DFT results

According to r²SCAN, Lu2Pt2Al in Immm, orthorhombic (with the lattice vectors of Lu2Ni2Al) has a DOS near EF (about ±0.2 eV) of 0.529 states/eV per atom. At the optB86b-vdW level, Si3O4 in P2_1/c, monoclinic shows a theoretical Eg^dir of 0.896 eV. At the rVV10 level, TaSeS in P2/m, monoclinic (with the lattice vectors of PtSeS) (remark: without LO-TO splitting) shows a top zone-centre optical mode of 318 1/cm. According to r²SCAN, MgCu2VTe4 in I-42m, tetragonal has a ΔEf of -0.36 eV per atom. At the r²SCAN level, CuGa2AsS2 in I-4m2, tetragonal shows a me* of 0.10 mₑ. At the GGA-PBEsol level, ordered Sr0.5Ca0.5BiO3 in R3, rhombohedral (biaxial ε∥ = -2.25%, (10-10) plane) (remark: without LO-TO splitting) shows a top zone-centre optical mode of 608 1/cm. At the PET-OMat-S (machine-learned potential) level, NiAuCu2 in R3m shows an elastic stiffness c44 of 43.77 GPa, a Poisson's ratio (Voigt–Reuss–Hill average) of 0.363, a polycrystalline longitudinal elastic wave velocity vl of 4.231 km s⁻¹, a transverse elastic wave velocity in the polycrystal of 1.960 km s⁻¹ and a Debye temperature from elastic wave velocities of 277.1 K. At the r2SCAN+D3(BJ)-ATM level, ZnAlNO in Pmc2_1, orthorhombic shows a V/N of 10.9 Å³/atom.